transition-state theory on ωB97M-V//r2SCAN+rVV10 gives tris(methylcyclopentadienyl)yttrium adsorbed on a full inhibitor layer of butanethiol (bound by BuSH + OH* → C4H9S* + H2O; 3.3 per nm²), less one molecule per cell, on a-HfO2 (6.7 OH/nm²) (in-plane cell area 1.19 nm², pressure of the gas 10 Pa) (remark: not checked against measurements; one patch of a glass that a learned potential made; with estimated vibrations) a log10(θ) at adsorption-desorption equilibrium for the intact molecule, 250 °C, reactions ignored of -0.3.

transition-state theory on ωB97M-V//r2SCAN+rVV10 gives the reaction [C4H9S]* + Ru(EtCp)2 → EtCp* + [C4H9S]Ru(EtCp) (Ru(EtCp)2 = bis(ethylcyclopentadienyl)ruthenium) at a full inhibitor layer of butanethiol (bound by BuSH → C4H9S* + H*; 0.7 per nm²) on amorphous SiO2 dried to 1.4 free OH per nm², with strained Si atoms exposed (in-plane cell area 1.45 nm², pressure of the gas 10 Pa) (remark: not checked against measurements; from a constrained structure, not a true saddle; one patch of a glass that a learned potential made; the slab has a lower form; with estimated vibrations) a log10 of net reaction events per site per second at 150 °C, disregarding competing reactions of -33.4, a log10 of net reaction events per site per second at 250 °C, disregarding competing reactions of -27.6 and a log10 of net reaction events per site per second at 350 °C, disregarding competing reactions of -23.7.

transition-state theory on optB88-vdW//r2SCAN+rVV10 gives RuO4 adsorbed on a full inhibitor layer of octylphosphonic acid (bound by OctPO3H2 → PC8H18O3* + ½ H2; 5.0 per nm²), less one molecule per cell, on TiN (100), bare (in-plane cell area 1.78 nm², pressure of the gas 10 Pa) (remark: not checked against measurements; its electronic state is in doubt; with estimated vibrations) a log10(θ) at adsorption-desorption equilibrium for the intact molecule, 250 °C, reactions ignored of 0.0.

transition-state theory on rev-vdW-DF2//r2SCAN+rVV10 predicts that pentakis(dimethylamido)tantalum adsorbed on a full inhibitor layer of aniline (bound by aniline → C6H6N* + ½ H2; 2.7 per nm²), less one molecule per cell, on clean W(110) (in-plane cell area 1.48 nm², pressure of the gas 10 Pa) (remark: not checked against measurements; with estimated vibrations) has a log10(θ) at adsorption-desorption equilibrium for the intact molecule, 250 °C, reactions ignored of -7.6.